DFT results

Task: estimate the r2SCAN on HSE06 geometries result for an O–C defect pair (O_{N}–C_{N}) in Si2N2O [Cmc21] (+1 charge state, S = 1/2, symmetry close to C1).
Answer: N↑ − N↓ summed over all C atoms 0.79 electrons, N↑ − N↓ summed over all N atoms 0.10 electrons, N↑ − N↓ summed over all O atoms 0.07 electrons and N↑ − N↓ summed over all Si atoms 0.04 electrons

Task: estimate the PBEsol on HSE06 geometries result for substitutional Sc in cubic diamond (C) (charge state 0, total spin 1/2, point group approx. Cs).
Answer: N↑ − N↓ summed over all C atoms 0.85 electrons and N↑ − N↓ summed over all Sc atoms 0.15 electrons

Q: What does PBEsol on HSE06 geometries give for a S–Mg defect pair (S_{C}–Mg_{Si}) in 4H-SiC [P63mc] (4H polytype, charge state +1, spin-1/2, kk configuration with the C and Si sites both quasi-cubic, near-C1 symmetry)?
A: The N↑ − N↓ summed over all C atoms is 0.89 electrons, the N↑ − N↓ summed over all Mg atoms is 0.04 electrons, the N↑ − N↓ summed over all S atoms is 0.01 electrons and the N↑ − N↓ summed over all Si atoms is 0.07 electrons.

Task: estimate the DD-PBE0 on HSE06 geometries result for a N–C defect pair (N_{O}–C_{O}) in o-HfO2 [Pca21] (net charge 0, electron spin 1/2, host O sites with 4 bonds to Hf averaging 2.18 Å and 4 averaging 2.18 Å, symmetry close to C1) (remark: the electron may be partly the host's own).
Answer: N↑ − N↓ summed over all C atoms 0.54 electrons, N↑ − N↓ summed over all Hf atoms 0.16 electrons, N↑ − N↓ summed over all N atoms 0.16 electrons and N↑ − N↓ summed over all O atoms 0.14 electrons

Task: estimate the PBEsol on HSE06 geometries result for a Hf–C defect pair (Hf_{Si}–C_{Si}) in β-Si3N4 [P63/m] (charge state -1, total spin 1/2, point group approx. Cs).
Answer: N↑ − N↓ summed over all C atoms 0.54 electrons, N↑ − N↓ summed over all Hf atoms 0.04 electrons, N↑ − N↓ summed over all N atoms 0.27 electrons and N↑ − N↓ summed over all Si atoms 0.15 electrons

Task: estimate the DD-PBE0 on HSE06 geometries result for C on O's site next to S on O's site in beta-Ga2O3 [C2/m] (charge +1, spin 1/2, on the O site with 3 Ga at a mean 1.91 Å and the O site with 3 Ga at a mean 1.91 Å, about C1 symmetry) (remark: this charge is never the stable one).
Answer: N↑ − N↓ summed over all C atoms 0.66 electrons, N↑ − N↓ summed over all Ga atoms 0.09 electrons, N↑ − N↓ summed over all O atoms 0.14 electrons and N↑ − N↓ summed over all S atoms 0.11 electrons